First-principles data

amorphous In-Ga oxide (In:Ga = 1:5), Ga atom (with a share of the trapped electrons; neighbours O at 1.89, 1.91 and 1.94 Å; nearest metal Ga at 2.41 Å; 4.45 Å from the defect) at interstitial H (charge -1; as a hydroxyl; nearest metals Ga at 2.3 Å, Ga at 2.5 Å, Ga at 2.6 Å, Ga at 2.7 Å and Ga at 2.7 Å)
functional: HSE06 on r²SCAN geometries
remark: such values missed their lab check; a learned potential made the glass; metals trap two of the electrons, and in HSE06 such forms are almost never as stable as charge +1; includes a lasting rearrangement of the glass
quadrupole coupling C_Q of ⁷¹Ga: -13.1 MHz
field-gradient asymmetry η: 0.54

amorphous In-Ga-Zn-O (In:Ga:Zn = 2:3:1), Ga atom (bonded to 5 O at 1.82 to 2.08 Å), undefected host, quenched structure no. 5
functional: r²SCAN with semicore states
remark: such values missed their lab check; a learned potential made the glass
quadrupole coupling C_Q of ⁷¹Ga: 20.0 MHz

Ga-Zn-O in the amorphous phase (Ga:Zn at. ratio 5:1), Ga atom (bonded to 5 O; 3.85 Å from the defect) at an O vacancy holding one H (charge +1; as H on metal; the missing O was bonded to 2 Ga and 1 Zn; nearest metals Ga at 2.0 Å, Ga at 2.0 Å, Zn at 2.6 Å, Ga at 3.1 Å and Ga at 3.3 Å)
functional: HSE06 on r²SCAN geometries
remark: such values missed their lab check; a learned potential made the glass
quadrupole coupling C_Q of ⁷¹Ga: -8.3 MHz

amorphous In-Ga-Zn oxide (In:Ga:Zn = 1:4:1), Ga atom (bonded to 5 O; 3.43 Å from the defect) at an O vacancy (charge 0; the missing O was bonded to 1 In and 3 Ga; nearest metals Ga at 1.5 Å, Ga at 2.0 Å, Ga at 2.4 Å, In at 2.5 Å and Ga at 3.2 Å)
functional: r2SCAN
remark: such values missed their lab check; a learned potential made the glass; the sign means little, as η is near 1
quadrupole coupling C_Q of ⁷¹Ga: -11.7 MHz
field-gradient asymmetry η: 0.97

amorphous Ga-Zn oxide (Ga:Zn = 1:1), Ga atom (bonded to 5 O; 3.33 Å from the defect) at an O vacancy (charge 0; the missing O was bonded to 2 Ga and 1 Zn; nearest metals Ga at 1.4 Å, Zn at 1.8 Å, Ga at 2.0 Å, Zn at 3.1 Å and Zn at 3.2 Å)
functional: r2SCAN
remark: such values missed their lab check; a learned potential made the glass
quadrupole coupling C_Q of ⁷¹Ga: -21.7 MHz
field-gradient asymmetry η: 0.53

a-InGaZnO₄ (cooling rate 3 K/ps), Ga atom (with a share of the trapped electrons; neighbours O at 1.89, 1.89 and 1.99 Å; nearest metal Zn at 2.50 Å; 1.43 Å from the defect) at an O vacancy with one H 2.4 Å away (charge -1; as H on metal; the missing O was bonded to 2 Ga and 1 Zn; the metals nearest to the vacant site are Zn at 1.4 Å, Ga at 1.4 Å, Ga at 2.0 Å, Zn at 3.4 Å and Zn at 3.7 Å)
functional: r2SCAN
remark: such values missed their lab check; a learned potential made the glass; it may ionize in a larger cell; metals trap two of the electrons, and in HSE06 such forms are almost never as stable as charge +1
quadrupole coupling C_Q of ⁷¹Ga: -23.8 MHz
field-gradient asymmetry η: 0.74

amorphous Ga-Zn oxide (Ga:Zn = 1:2), Ga atom (bonded to 4 O; 3.98 Å from the defect) at an O vacancy with one H 2.1 Å away (charge +1; as H on metal; the missing O was bonded to 3 Ga; the metals nearest to the vacant site are Ga at 1.9 Å, Ga at 2.2 Å, Ga at 2.4 Å, Zn at 2.6 Å and Zn at 2.7 Å)
functional: HSE06 on r²SCAN geometries
remark: such values missed their lab check; a learned potential made the glass
quadrupole coupling C_Q of ⁷¹Ga: 23.9 MHz

In-Ga-O in the amorphous phase (In:Ga at. ratio 2:1), Ga atom (bonded to 4 O; 3.87 Å from the defect) at an O vacancy (charge +2; the missing O was bonded to 4 In; nearest metals In at 2.3 Å, In at 2.3 Å, In at 2.5 Å, In at 2.7 Å and Ga at 3.8 Å)
functional: LAK on r²SCAN geometries
remark: such values missed their lab check; a learned potential made the glass
quadrupole coupling C_Q of ⁷¹Ga: -19.6 MHz

In-Ga-O in the amorphous phase (In:Ga at. ratio 1:2), Ga atom (bonded to 4 O; 3.07 Å from the defect) at interstitial H (charge +1; as a hydroxyl; nearest metals Ga at 2.4 Å, In at 2.8 Å, Ga at 2.8 Å, In at 3.0 Å and Ga at 3.1 Å)
functional: r2SCAN
remark: such values missed their lab check; a learned potential made the glass
quadrupole coupling C_Q of ⁷¹Ga: -11.3 MHz
field-gradient asymmetry η: 0.85

amorphous In-Ga-Zn-O (In:Ga:Zn = 1:3:6), Ga atom (bonded to 3 O and 1 H; to 4 O without the defect; 1.68 Å from the defect) at an O vacancy holding two H (charge 0; as two H on metals; the missing O was bonded to 2 Ga and 1 Zn; nearest metals Ga at 1.8 Å, Ga at 1.9 Å, Zn at 2.5 Å, Ga at 2.6 Å and Zn at 3.2 Å)
functional: HSE06 on r²SCAN geometries
remark: such values missed their lab check; a learned potential made the glass
quadrupole coupling C_Q of ⁷¹Ga: 21.0 MHz

amorphous-phase Ga₂O₃, Ga atom (bonded to 4 O; 3.92 Å from the defect) at an O vacancy (charge 0; the missing O was bonded to 3 Ga; nearest metals Ga at 1.4 Å, Ga at 1.5 Å, Ga at 2.8 Å, Ga at 3.2 Å and Ga at 3.3 Å)
functional: r2SCAN
remark: such values missed their lab check; a learned potential made the glass
quadrupole coupling C_Q of ⁷¹Ga: 15.2 MHz
field-gradient asymmetry η: 0.85

Ga-Zn-O in the amorphous phase (Ga:Zn at. ratio 2:1), Ga atom (bonded to 4 O at 1.80 to 1.88 Å) (the higher in coupling of 2 such), undefected host, quenched structure no. 4
functional: LAK on r²SCAN geometries
remark: such values missed their lab check; a learned potential made the glass
quadrupole coupling C_Q of ⁷¹Ga: 11.9 MHz